DFT results

## Cu(dmap)2 adsorbed on Al/Cu-terminated θ-CuAl2(101), dmap: 1-dimethylamino-2-propoxide
detailed balance with unit sticking on rev-vdW-DF2 results
remark: this method missed its lab check on binding energies; a bond is so stretched that an adsorbate may be little more than its pieces; some starts fell apart, so it may be short-lived
log₁₀ of the desorption rate coefficient in s⁻¹ at 200 °C: -24.9
log₁₀ of the desorption rate coefficient in s⁻¹ at 300 °C: -17.5
log₁₀ of the desorption rate coefficient in s⁻¹ at 400 °C: -12.3

## cyclic adsorbate cyclo[CH(CH$_{2}$CH$_{3}$)CH$_{2}$CH$_{2}$CH$_{2}$CH$_{2}$] on an Ir(100) slab
detailed balance with unit sticking on rev-vdW-DF2 results
remark: this method missed its lab check on binding energies
log₁₀ of the desorption rate coefficient in s⁻¹ at 200 °C: 6.7
log₁₀ of the desorption rate coefficient in s⁻¹ at 300 °C: 8.5
log₁₀ of the desorption rate coefficient in s⁻¹ at 400 °C: 9.7

## O$_{2}$ on Al/Cu-terminated η2-CuAl(001) (axis setting b < c < a)
detailed balance with unit sticking on optB88-vdW//rev-vdW-DF2 results
remark: the same calculation in rev-vdW-DF2 missed its lab check on binding energies; some starts fell apart, so it may be short-lived
log₁₀ of the desorption rate coefficient in s⁻¹ at 200 °C: -22.3
log₁₀ of the desorption rate coefficient in s⁻¹ at 300 °C: -15.6
log₁₀ of the desorption rate coefficient in s⁻¹ at 400 °C: -10.9

## Al(C$_{2}$H$_{5}$)$_{2}$I on the Al/Sc-terminated (111) surface of Al$_{3}$Sc
detailed balance with unit sticking on r²SCAN+rVV10//rev-vdW-DF2 results
remark: the same calculation in rev-vdW-DF2 missed its lab check on binding energies; an adsorbate has partly split; some starts fell apart, so it may be short-lived
log₁₀ of the desorption rate coefficient in s⁻¹ at 300 °C: -0.1
log₁₀ of the desorption rate coefficient in s⁻¹ at 400 °C: 2.5

## cyclo-CH(SiCl$_{3}$)CHCHCHCH_ads at the Si/Ti-terminated Ti$_{5}$Si$_{3}$(0001) surface
detailed balance with unit sticking on r²SCAN+rVV10//rev-vdW-DF2 results
remark: the same calculation in rev-vdW-DF2 missed its lab check on binding energies; run without spin, with rev-vdW-DF2's change with spin added; the program warned about an electronic state
log₁₀ of the desorption rate coefficient in s⁻¹ at 200 °C: -6.4
log₁₀ of the desorption rate coefficient in s⁻¹ at 300 °C: -2.0
log₁₀ of the desorption rate coefficient in s⁻¹ at 400 °C: 1.0

## AlH3 adsorbed on Al-terminated Ni2Al3(10-11)
detailed balance with unit sticking on r²SCAN+rVV10//rev-vdW-DF2 results
remark: the same calculation in rev-vdW-DF2 missed its lab check on binding energies
log₁₀ of the desorption rate coefficient in s⁻¹ at 200 °C: -10.7
log₁₀ of the desorption rate coefficient in s⁻¹ at 300 °C: -5.9
log₁₀ of the desorption rate coefficient in s⁻¹ at 400 °C: -2.5

## SiH$_{3}$N(C(CH$_{3}$)(NCH$_{3}$))(CH$_{3}$) on Co/Si-terminated CoSi$_{2}$(110)
detailed balance with unit sticking on optB88-vdW//rev-vdW-DF2 results
remark: the same calculation in rev-vdW-DF2 missed its lab check on binding energies; some starts fell apart, so it may be short-lived
log₁₀ of the desorption rate coefficient in s⁻¹ at 200 °C: 9.1
log₁₀ of the desorption rate coefficient in s⁻¹ at 300 °C: 10.9
log₁₀ of the desorption rate coefficient in s⁻¹ at 400 °C: 12.2

## adsorbed N$_{2}$ on Rh(100)
detailed balance with unit sticking on r²SCAN+rVV10//rev-vdW-DF2 results
remark: the same calculation in rev-vdW-DF2 missed its lab check on binding energies
log₁₀ of the desorption rate coefficient in s⁻¹ at 200 °C: 7.0
log₁₀ of the desorption rate coefficient in s⁻¹ at 300 °C: 8.6
log₁₀ of the desorption rate coefficient in s⁻¹ at 400 °C: 9.8